Within rev-vdW-DF2, the band of the Si-O stretch of OH bonded to Si (mixed with the motion of the slab's own bonds; the highest in wavenumber of 3 such; one mode per cell) at the reacting site after the step O-H* + Si(nPr)(OMe)3 → O-Si(OMe)3* + C3H8 on α-cristobalite SiO2(101) with 4.9 single silanols per nm² (1.6 nm² cell) (remark: not checked against measurements; the product may have lower forms) is found to have an infrared intensity per cell for polarization perpendicular to the surface of 12 km/mol.